Simulation summary

wurtzite Zn<sub>0.67</sub>Mg<sub>0.33</sub>O with hafnium substituted on 4.17% of cation sites and a compensating cation-vacancy concentration of 4.17% of cation sites, stress-free, one quasi-random Zn28Mg16Hf2O48 cell, single domain by r2SCAN+rVV10 → frozen-ion piezoelectric stress coefficient e33 -0.35 C/m2, piezoelectric tensor component e33, internal-displacement contribution 2.24 C/m2, elastic stiffness coefficient C33, clamped-ion contribution 273 GPa
Si–O bond cleavage in Si(OH)<sub>3</sub>-OSiH<sub>3</sub> (SiO<sub>2</sub> cluster model) by OH⁻ and N(CH<sub>3</sub>)<sub>4</sub>⁺ in aqueous solution, 3 further explicit waters, etchant at 1 mol/L, its parts already together, associative path by LC-ωPBE-D3(BJ)/SMD//B3LYP-D4 (remark: this method missed its lab check) → Gibbs free energy barrier at 25 °C (largest rise from the reactants or any preceding minimum) 57.4 kJ mol⁻¹, log10 of the pseudo-first-order Eyring rate constant per bond in s⁻¹ at 25 °C and 1 mol/L preassociated etchant 2.7
the reaction Mo(PhEt)2* → Mo(cyclo[C(CHCH3)CHCHCHCHCH])(PhEt)* + H* on Mo(110) precovered with 1.1 PhEt per nm², 1.75 nm² cell, PhEt: ethylbenzene by RPBE//rev-vdW-DF2 (remark: any barrier to entering the layer is left out) → apparent activation barrier, referenced to the gas-phase reactant 1.41 eV
AlN (wurtzite), Zn content 4.17% and Si content 4.17% of cation sites, stress-free, one quasi-random Al44Zn2Si2N48 cell, single domain by LDA (remark: not checked against measurements) → elastic stiffness constant C<sub>11</sub> 392 GPa, elastic stiffness constant C<sub>12</sub> 143 GPa, elastic stiffness constant C<sub>13</sub> 112 GPa, elastic stiffness constant C<sub>33</sub> 375 GPa, elastic stiffness constant C<sub>44</sub> 113 GPa
t-ZrO<sub>2</sub>, point defect Mn<sub>i</sub> by r2SCAN (remark: a lower state may be missing; this charge state isn't settled) → local magnetic moment on the Mn atom in charge state -1, within its PAW sphere 2.87 Bohr magnetons
nickel silicide (NiSi<sub>2</sub>), close-packed step with a triangular microfacet (type B) between (111) terraces, fluorite structure, unreconstructed, terrace ending in a whole Si-Ni-Si layer, one layer high, from the vicinal (331) surface with terraces 7.7 Å wide, third lowest-energy edge termination in PBEsol at midway chemical potentials, whose least coordinated atom is Si with 4 neighbours, with 1 more Si atom per period than the crystal and its terraces would have, for the Si atom with 4 neighbours within 2.80 Å by PBEsol → z − z<sub>bulk</sub> (z along the outward normal of the vicinal surface) 0.00 angstrom, average relative bond-length change Δd/d<sub>bulk</sub> -4.3 %
the reaction CH3N(CH2)CH3* → N(CH3)2* + CH2* on Al-terminated γ-TiAl(110) by r2SCAN+rVV10//rev-vdW-DF2 (remark: not checked against measurements; the slab's lower magnetic state isn't used) → reaction energy with each species adsorbed separately -0.80 eV
ZnF<sub>2</sub>(110) facet, ligand transfer F* + AlCl(CH3)2 → Cl* + AlF(CH3)2, which hands Cl to a top Zn atom (originally bonded to 5 F), 1.65 nm² cell by HSE06-D3(BJ)//r2SCAN+rVV10 (remark: r2SCAN+rVV10 missed its lab check on barriers; a higher saddle may lie on the way; a lower path may exist) → ΔE‡ relative to the adsorbed state 0.41 eV, E<sub>TS</sub> − E<sub>separated</sub> reactants -1.55 eV, reverse barrier from the adsorbed products 0.04 eV
a free-standing (110) film of 7 cation layers cut from rock salt (Fm-3m) GaN, bare by r2SCAN+rVV10 (remark: not checked against measurements; it may have no barrier to the lower form; only metastable) → mean bond distance from surface N to its 4 nearest-neighbor cations 2.05 angstrom, Bader partial charge averaged over surface nitrogen atoms bridging 4 cations -1.45 e
a-GaZnO (Ga:Zn = 5:1), O atom (bonded to 2 Ga and 1 Zn; 3.61 Å from the defect) at interstitial H (charge -1; as H on metal; nearest metals Ga at 1.5 Å, Ga at 2.0 Å, Ga at 3.2 Å, Zn at 3.3 Å and Ga at 3.6 Å) by HSE06 on r2SCAN geometries (remark: such values missed their lab check; a learned potential made the glass; usually not the lowest form at this charge; includes a lasting rearrangement of the glass) → C_Q(¹⁷O) 5.74 MHz
Ge, interstitial titanium (Ti<sub>i</sub>) diffusion, path: the lowest for long-range travel, charge +1 by HSE06 (remark: the same calculation in r2SCAN missed its lab check) → ΔP<sub>min</sub>, lowest principal value of the transition-state elastic dipole tensor less the orientational average of the ground-state one (P > 0 for expansion) 1.9 eV, second-largest eigenvalue of the migration dipole tensor P<sub>sad</sub> − ⟨P<sub>gs</sub>⟩, ground state averaged over its orientations, positive sign for dilation 5.1 eV, maximum eigenvalue of the elastic dipole difference P<sub>saddle</sub> − ⟨P<sub>gs</sub>⟩, with ⟨ ⟩ the average over orientations (positive = expansive) 7.8 eV
clean Ir(111), Ge atom (in Cl3Ge; bonded to 3 Cl, and to Ir of the surface) of reacted GeCl4 (split into Cl3Ge (on Ir) and Cl (on Ir)), coverage 0.98 per nm² by r2SCAN on r2SCAN+rVV10 geometries (remark: other products may be lower) → initial-state Bader charge of Ge (no core hole) 1.35 e, Bader charge on core-ionised Ge, counting the hole's positive charge 1.25 e, number of electrons gained by the adsorbate on core-hole formation from Bader analysis, which overestimates the charge transfer 0.91
SrSnP (P4/nmm), r2SCAN structure by PBEsol + Boltzmann transport with a constant relaxation time (remark: the same calculation in r2SCAN missed its lab check on Hall coefficients for a constant mean free path; without dispersion, so weakly bound layers or chains may lie too far apart; so anisotropic that a polycrystal's value can lie far from the mean) → ordinary Hall coefficient R<sub>0</sub> at 295 K in a weak field parallel to a (negative for electron-like carriers) -6.61 ×10⁻¹⁰ m³/C, weak-field ordinary Hall constant at 295 K for a c-axis field (positive if hole-like) -2.89 ×10⁻¹⁰ m³/C, directional mean of the ordinary Hall coefficient for ω<sub>cτ</sub> ≪ 1 at 295 K (R<sub>H</sub> < 0 for electrons) -5.37 ×10⁻¹⁰ m³/C
a-Si<sub>4</sub>O<sub>5</sub>N<sub>2</sub>, one H2 molecule, at one cell's bottleneck, in a ring of 7 Si, 3 N and 4 O atoms, centred 2.22 Å from the nearest atom of the undisturbed glass, closest contact H to O 2.25 Å by r2SCAN+rVV10 (remark: not checked against measurements; a learned potential made the glass) → activation energy for permeation, from the gas phase to the top of the easiest path through the glass 0.24 eV, bottleneck energy of the easiest diffusion path through the glass, relative to the most stable site 0.36 eV, ZPE-corrected minus uncorrected permeation barrier 0.12 eV
gas-phase reaction YCl3(SMe2) → YCl3 + Me2S by a collision-limit estimate on PBE0-D3(BJ) (remark: not checked against measurements) → log10 of the upper-bound first-order rate constant (s⁻¹) in the high-pressure limit at 200 °C 4.0, log10 of the upper-bound first-order rate constant (s⁻¹) in the high-pressure limit at 300 °C 6.4, log10 of the upper-bound first-order rate constant (s⁻¹) in the high-pressure limit at 400 °C 8.1
α-cristobalite SiO2(101) with 4.9 Si-CH3 per nm², etch step (*O)3Si(CH3) + H2O(g) → (*O)3Si(OH) + CH4(g) (H2O replacing CH3), 1.63 nm² cell by HSE06-D3(BJ)//r2SCAN+rVV10 (remark: not checked against measurements) → pre-reaction adsorption energy (negative = favorable) -0.32 eV, E<sub>rxn</sub> (non-interacting products minus non-interacting reactants) -1.09 eV, reaction energy before product desorption (relative to isolated reactants) -1.19 eV, E<sub>des</sub> of the gaseous product 0.10 eV
Cl-atom loss on electron ionization of gaseous SiCl<sub>2</sub>(OH)<sub>2</sub> (products: SiCl(OH)<sub>2</sub>⁺ + Cl + 2 e⁻) by ωB97M-V//ωB97X-D3(BJ) (remark: not checked against measurements) → thermodynamic energy threshold E<sub>thr</sub> at 0 K 12.02 eV
amorphous In-Ga-Zn-O (In:Ga:Zn = 3:1:2), O atom (bonded to 2 In and 1 Zn; 2.93 Å from the defect) at interstitial H (charge -1; as H on metal; nearest metals Zn at 1.7 Å, In at 1.9 Å, In at 2.8 Å, Zn at 3.0 Å and Zn at 3.2 Å) by r2SCAN (remark: such values missed their lab check; a learned potential made the glass; usually not the lowest form at this charge; includes a lasting rearrangement of the glass) → C_Q(¹⁷O) 4.15 MHz, quadrupole asymmetry parameter η 0.35
gas-phase reaction In(NHMe)3 → InH(NHMe)2 + HN=CH2 by ωB97M(2)//PBE0-D3(BJ) (remark: not checked against measurements) → enthalpy of activation, ΔH‡, at T = 298 K for one step 168.4 kJ mol⁻¹
single gas-phase pair of neutral Fe and La atoms, lowest electronic state found, spin-unrestricted by scalar-relativistic r2SCAN → expectation value of the total spin-squared operator S² at r = 0.3 Å 3.76, expectation value of the total spin-squared operator S² at r = 0.35 Å 0.75, expectation value of the total spin-squared operator S² at r = 0.4 Å 0.75, expectation value of the total spin-squared operator S² at r = 0.45 Å 3.76, expectation value of the total spin-squared operator S² at r = 0.5 Å 3.76, expectation value of the total spin-squared operator S² at r = 0.6 Å 0.76
gaseous HfF, name: hafnium monofluoride by ωB97M-V//ωB97X-D3(BJ) (remark: not checked against measurements; more diffuse functions might bind the anion more; the ion is at best metastable) → adiabatic electron affinity (AEA) -0.01 eV
single gas-phase pair of neutral Br and In atoms, lowest electronic state found, spin-unrestricted by scalar-relativistic r2SCAN → expectation value of the total spin-squared operator S² at r = 0.7 Å 0.00, expectation value of the total spin-squared operator S² at r = 0.8 Å 0.00, expectation value of the total spin-squared operator S² at r = 0.9 Å 0.00, expectation value of the total spin-squared operator S² at r = 1 Å 0.00, expectation value of the total spin-squared operator S² at r = 1.1 Å 0.00, expectation value of the total spin-squared operator S² at r = 1.2 Å 0.00
reaction H2* → 2 H* on Si-terminated CoSi2(111) precovered with 16.1 Si per nm², 1.12 nm² cell by rev-vdW-DF2 (remark: not checked against measurements) → reaction energy with each species adsorbed separately -0.74 eV
ordered Hf<sub>0.5</sub>Zr<sub>0.5</sub>O<sub>2</sub> (Pc), (Ti<sub>Hf</sub>–H<sub>i</sub>) defect complex, an ordered alloy, in its lowest form at each charge by r2SCAN (remark: the supercell may bias an open shell's anisotropy; not checked against measurements) → lowest of the three principal elastic dipole components, charge -2, Fermi level pinned to the VBM (positive = lattice dilation) -3.8 eV, middle principal elastic dipole moment at charge -2, Fermi level at VBM (sign convention: positive expands the crystal) 6.2 eV, P<sub>max</sub>(q = -2, E<sub>F</sub> = E<sub>VBM</sub>), largest eigenvalue of the elastic dipole tensor (positive = expansion) 10.1 eV